Simulation summary

zirconium niobium carbide (Zr<sub>4</sub>NbC<sub>4</sub>) in No. 87, (001) surface, 4.7 Å thick film by DFT-PBEsol => γ<sub>surf</sub> 1.87 J m⁻²
rubidium palladium fluoride (RbPdF<sub>6</sub>) in No. 166, (11-20) surface, 11.6 Å thick film by vdW-DF3-opt1 (remark: doubtful: it includes the strain energy of another functional's geometry) => γ<sub>surf</sub> 0.20 J m⁻²
francium copper oxide (FrCuO) in No. 63, (100) surface, 9.1 Å thick film by HISS+SOC (remark: doubtful: it includes the strain energy of another functional's geometry) => γ<sub>surf</sub> 0.22 J m⁻²
intermetallic Fe<sub>3</sub>Co<sub>3</sub>Pt<sub>2</sub>Ni<sub>2</sub> in No. 99, (110) surface, 3.9 Å thick film by DFT-r2SCAN => γ<sub>surf</sub> 2.30 J m⁻²
intermetallic LaPdGa in No. 189, (10-10) surface, 12.4 Å thick film by DFT-r2SCAN => γ<sub>surf</sub> 1.12 J m⁻²
barium thallium antimonide (BaTlSb) in No. 186, (10-10) surface, 16.7 Å thick film by DFT-PBEsol => γ<sub>surf</sub> 0.69 J m⁻²
intermetallic MgZn<sub>2</sub>Al<sub>2</sub> in No. 139, (100) surface, 11.6 Å thick film by DFT (LDA) (remark: doubtful: it includes the strain energy of another functional's geometry) => γ<sub>surf</sub> 1.17 J m⁻²
intermetallic LaAu<sub>2</sub>ZnGa<sub>2</sub> in No. 164, (11-20) surface, 4.4 Å thick film by PET-MAD-S 1.6 (machine-learned potential) => γ<sub>surf</sub> 0.99 J m⁻²
SmRh2Ge2 in I4/mmm, (100) surface, 4.1 Å film by PET-OMat-S (machine-learned potential) => γ<sub>surf</sub> 1.37 J m⁻²
GaAlBAs3 in Cm, (010) surface, 3.8 Å film by DFT-HSE06 => γ<sub>surf</sub> 0.57 J m⁻²
cobalt titanium silicide (CoTi<sub>2</sub>Si<sub>2</sub>) in No. 127, (100) surface, 5.9 Å thick film by PET-OMat-S (machine-learned potential) => γ<sub>surf</sub> 2.25 J m⁻²
intermetallic Ti<sub>2</sub>Mo<sub>2</sub>Ru in No. 139, (110) surface, 6.5 Å thick film by WC (remark: doubtful: it includes the strain energy of another functional's geometry) => γ<sub>surf</sub> 2.93 J m⁻²
Sc3AsTe in P21/m, (010) surface, 7.9 Å film by TM (remark: doubtful: it includes the strain energy of another functional's geometry) => γ<sub>surf</sub> 1.36 J m⁻²
intermetallic Y<sub>2</sub>Rh<sub>2</sub>Zn in No. 71, (100) surface, 10.2 Å thick film by optB88-vdW (remark: doubtful: it includes the strain energy of another functional's geometry) => γ<sub>surf</sub> 1.65 J m⁻²
InPO4 in I-4, (100) surface, 5.2 Å film by BEEF-vdW (remark: doubtful: it includes the strain energy of another functional's geometry) => γ<sub>surf</sub> 0.37 J m⁻²
intermetallic BaSrPt in No. 216, (110) surface, 10.5 Å thick film by DFT-r2SCAN => γ<sub>surf</sub> 0.49 J m⁻²
magnesium yttrium telluride (MgY<sub>4</sub>Te<sub>5</sub>) in No. 87, (001) surface, 9.1 Å thick film by DFT (LDA) (remark: doubtful: it includes the strain energy of another functional's geometry) => γ<sub>surf</sub> 0.62 J m⁻²
intermetallic Al<sub>2</sub>Cu in No. 11, (010) surface, 8.4 Å thick film by DFT-HSE06 (remark: doubtful: it includes the strain energy of another functional's geometry) => γ<sub>surf</sub> 0.98 J m⁻²
orthorhombic BaCu<sub>2</sub>S<sub>2</sub>, (001) surface, 10.2 Å thick film by DFT-r2SCAN => γ<sub>surf</sub> 0.64 J m⁻²
intermetallic Co<sub>5</sub>Pt<sub>6</sub>Cu in No. 65, (010) surface, 11.4 Å thick film by PET-OMat-S (machine-learned potential) => γ<sub>surf</sub> 2.23 J m⁻²
calcium zirconium phosphide (CaZrP) in No. 129, (100) surface, 10.3 Å thick film by PET-OMAD-S (machine-learned potential) => γ<sub>surf</sub> 1.16 J m⁻²
Zn2SnSiN4 in Pmn21, (010) surface, 11.2 Å film by DFT-HSE06 => γ<sub>surf</sub> 1.11 J m⁻²
IrSiTe in P21/c, (100) surface, 17.3 Å film by revTPSS (remark: doubtful: it includes the strain energy of another functional's geometry) => γ<sub>surf</sub> 0.91 J m⁻²
Hf4CN3 in P-3m1, (11-20) surface, 7.9 Å film by DFT-HSE06 (remark: doubtful: it includes the strain energy of another functional's geometry) => γ<sub>surf</sub> 2.94 J m⁻²
cesium lanthanum telluride (CsLaTe<sub>2</sub>) in No. 166, (11-20) surface, 7.0 Å thick film by DFT-PBEsol => γ<sub>surf</sub> 0.48 J m⁻²
Sc<sub>6</sub>SiSe<sub>3</sub>S<sub>2</sub> in No. 12, (010) surface, 5.6 Å thick film by DFT-HSE06 (remark: doubtful: it includes the strain energy of another functional's geometry) => γ<sub>surf</sub> 0.97 J m⁻²
Li<sub>3</sub>NbO<sub>4</sub> (lithium orthoniobate) in No. 139, (100) surface, 6.1 Å thick film by DFT-PBEsol => γ<sub>surf</sub> 0.75 J m⁻²
B<sub>3</sub>PAsSb in No. 8, (010) surface, 3.4 Å thick film by MS1 (remark: doubtful: it includes the strain energy of another functional's geometry) => γ<sub>surf</sub> 1.05 J m⁻²
InAlPSb in No. 156, (11-20) surface, 4.2 Å thick film by DFT-PBEsol => γ<sub>surf</sub> 0.43 J m⁻²
LaSeCl in No. 62, (100) surface, 18.8 Å thick film by DFT-PBEsol => γ<sub>surf</sub> 0.71 J m⁻²
intermetallic Mg<sub>6</sub>InBi<sub>5</sub> in No. 2, (010) surface, 19.6 Å thick film by DFT-HSE06 (remark: doubtful: it includes the strain energy of another functional's geometry) => γ<sub>surf</sub> 0.38 J m⁻²
Mg6Y2Zr in P6/mmm, (11-20) surface, 8.9 Å film by PET-OMat-S (machine-learned potential) => γ<sub>surf</sub> 0.81 J m⁻²